AgCaZn4 [F-43m]
functional: DFT (r2SCAN)
Drude plasma frequency: 4.83 eV
square root of the mean-square Fermi velocity: 5.73 ×10⁵ m/s
bulk resistivity × electron mean free path: 13.3 ×10⁻¹⁶ Ω m²